| Formula | Symmetry | System | Theory | Remark | Result |
|---|---|---|---|---|---|
| α-aluminium oxide | - | Hf_Al–Si_Al complex, charge-state-specific ground-state geometry | HSE06 | not checked against measurements | relaxation volume (charge 0) 16.6 Å³; slope of the formation energy with tensile biaxial strain in the (001) plane (charge 0) -469 meV/%; slope of the formation energy with tensile strain under uniaxial stress along [100] (charge 0) -164 meV/% |
| HN(CH3)2 on the Al-terminated (100) surface of NiAl | - | - | detailed balance with unit sticking on r²SCAN+rVV10//rev-vdW-DF2 | the same calculation in rev-vdW-DF2 missed its lab check on binding energies | log10 of the desorption rate constant in s⁻¹ (200 °C) 1.9; log10 of the desorption rate constant in s⁻¹ (300 °C) 4.5; log10 of the desorption rate constant in s⁻¹ (400 °C) 6.3 |
| reaction Rh(hfac)(CO)2* → Rh(hfac)(CO)* + CO* on Rh(211) precovered with 5.6 CO per nm² | - | 1.78 nm² cell, hfac: hexafluoroacetylacetonate | RPBE//rev-vdW-DF2 | the reactant is unbound in this method, so this means little | activation barrier from the adsorbed reactant 0.61 eV |
| O vacancy with 2 added H atoms near the amorphous La2O3/amorphous SiO2 interface | - | a-SiO2 side of interface 1, d = 1.6 Å | r²SCAN | one site in one model; not checked against measurements | binding energy (positive if bound) relative to 2 free H atoms (charge 0 before and after) 5.12 eV; binding energy (positive if bound) relative to 2 free H atoms (Fermi level at the CBM of amorphous La2O3) 5.12 eV |
| the gas-phase oxygen transfer Ir(EtCp)(CO) + N2O → IrO(EtCp)(CO) + N2 | - | - | ωB97X-D3(BJ) | - | activation entropy at 298 K and 1 bar (from separated reactants, triplet path) -162.4 J/(mol K); zero-point contribution to the activation enthalpy (from separated reactants, triplet path) -2.5 kJ/mol |
| one Cd atom on free-standing monolayer h-BN with a four-atom hole (one N and its three neighbours) whose 6 rim atoms are replaced by O | - | - | rev-vdW-DF2 on r²SCAN+rVV10 geometries | the same calculation in r2SCAN+rVV10 missed its lab check | binding energy (at its deepest site, against the free atom, positive if bound) 0.15 eV; energy relative to the free atom (at the transition state for passing through) 1.75 eV; energy relative to an adatom on the pristine sheet (at its deepest site) -0.01 eV; energy relative to an adatom on the pristine sheet (at the transition state for passing through) 1.88 eV |
| MgO (magnesia) | - | Mn_Mg, +2 charge state, total spin 3/2, nearly octahedral (Oh) symmetry | HSE06 | - | net spin on all the Mg atoms 0.02 electrons; net spin on all the Mn atoms 3.00 electrons; net spin on all the O atoms -0.02 electrons |
| tungstenite (tungsten disulphide) | P63/mmc | C_S–V_S complex, 2H polytype, at the measured lattice, charge 0, C3v symmetry, atom: the defect's C, with 3 W as neighbours | r²SCAN | - | single-atom (Einstein) wavenumber (stiffest axis, with all other atoms held) 773 cm-1; single-atom (Einstein) wavenumber (middle axis, with all other atoms held) 768 cm-1; single-atom (Einstein) wavenumber (softest axis, with all other atoms held) 526 cm-1 |
| Ta-doped β-Ga2O3 (C2/m, 8.33% of Ga sites substituted, 3.2×10²¹ cm⁻³) | - | neutral dopant in a periodic supercell, site coordinated by 6 O, undoped r2SCAN lattice parameters, Cs site symmetry, without SOC | LAK on r²SCAN geometries | the same calculation in HSE06 missed its lab check; dopant states pin the Fermi level, so the carrier count is an estimate | rise of the absorption edge (undoped host with as many electrons in rigid bands) 1.498 eV; optical effective mass (undoped host with as many electrons in rigid bands) 0.513 m_e; unscreened plasma energy (undoped host with as many electrons in rigid bands) 2.30 eV |
| breakdown of Mo(CH2CHCHCH2)3 already adsorbed on molybdenum (110) into Mo(CH2CHCHCH2)2* and CH2CHCHCH2* | - | - | optB88-vdW//rev-vdW-DF2 | the same calculation in rev-vdW-DF2 missed its lab check; the barrier may be far too high, as the path may not begin at the reactant's lowest pose; no saddle, as the path falls straight to the products | energy of the proposed path's top above the adsorbed reactant 1.25 eV |
| pseudomorphic Si0.5Ge0.5 on Si(001) | - | Ge atom (bonded to 3 Si at 2.40 to 2.55 Å; 2.1 Å from the defect's centre; 7.7 Å into the Si0.5Ge0.5 from the other interface) at a Si vacancy (charge 0; 7.7 Å into the Si0.5Ge0.5 from the interface) in a stack | r²SCAN ΔSCF on HSE06 geometries | atoms' shifts narrowly missed their lab check; one small model of the interface | core-level Ge 2p binding-energy shift (relative to the same atom without the defect) -0.20 eV |
| amorphous Ga-Zn mixed oxide with a molar Ga-to-Zn ratio of 1:5 | - | H atom (neighbours Zn at 1.63 Å (which has 3 O), Zn at 1.68 Å (3 O); nearest O at 2.86 and 2.86 Å) at an O vacancy holding one H (charge +1; as H on metal; the missing O was bonded to 1 Ga and 2 Zn; nearest metals Zn at 1.7 Å, Zn at 1.9 Å, Ga at 2.4 Å, Zn at 2.8 Å and Zn at 2.8 Å) | r²SCAN | such values missed their lab check, which had only other elements; a learned potential made the glass | quadrupole coupling C_Q of ²H 0.065 MHz; field-gradient asymmetry η 0.43 |
| amorphous Ga-Zn mixed oxide with a molar Ga-to-Zn ratio of 2:1 | - | Ga atom (bonded to 5 O at 1.87 to 2.03 Å), quenched structure 7, no defects | r²SCAN | such values missed their lab check; a learned potential made the glass | quadrupole coupling C_Q of ⁷¹Ga 28.0 MHz; field-gradient asymmetry η 0.73 |
| Ir (iridium) | Fm-3m | freestanding 3.11-nm-thick (111)-oriented thin film, 14 layers of atoms, upper face decorated with ordered fluorine adatoms at an areal density of 7.8 nm⁻² | PBEsol + non-self-consistent spin-orbit coupling on rescaled r²SCAN geometries | - | density of states at the Fermi level (per atom of the conductor) 1.01 states/(eV atom) |
| adsorbed Si2H6 on Si-terminated NbSi2(10-12) carrying 6.5 pre-adsorbed Br per nm² | - | periodic surface cell of 1.53 square nanometres | optB88-vdW//rev-vdW-DF2 | the same calculation in rev-vdW-DF2 missed its lab check on clean surfaces; the surface itself rearranges; an adsorbed state may be short-lived | adsorption energy (negative if bound) -0.44 eV |
| BCl3 on AlN(10-10) capped by one F per surface Al and one H per surface N | - | undissociated, 1.08 molecules/nm² | r²SCAN+rVV10 | at best metastable, as a reacted form is lower in r2SCAN+rVV10 | net Bader charge on the adsorbate 0.03 e; vacuum level shift on adsorption -0.24 eV |